- Pb2SnBr6 (R-3m): vdW-DF3-opt1 mean atomic volume 33.9 Å3/atom
- Li9Bi2Sb (Immm): GGA-PBEsol (remark: doubtful) average ε_∞ 11.61, static refractive index n(0) averaged over directions 3.407
- Mo3IrAgAl3 (P3m1): r²SCAN (remark: doubtful: the average over energy may be far from the value at the Fermi level itself, and can even change the other way) density of electronic states g(E) within roughly 0.2 eV on either side of the Fermi level 0.471 states/eV per atom
- KScSe2 (P-3m1): GGA-PBEsol mean atomic volume 25.6 Å3/atom